We ran r2SCAN+rVV10 on the reaction Si-O + H2 → Si-H + H-O of one molecule with one Si-O bond in Si30B8O72 model of borosilicate glass with four B for every 15 Si (TS structure for a 1.63 Å scissile bond chosen as representative, where the attacked silicon has 4 O ligands and the leaving oxygen binds 2 Si at 126° to the bond) (remark: the glass is a bond-switching model) and found that its imaginary frequency (rest of the glass fixed) is 971 cm^-1, its Si–O distance for the scissile bond (attacked to departing atom) is 1.85 Å, its Si···H separation of the attacked centre and the guest molecule's attacking atom is 1.66 Å, its distance of the transferred hydrogen from the incoming molecule's attacking hydrogen is 1.17 Å and its distance of the transferred hydrogen atom from the leaving oxygen atom is 1.10 Å.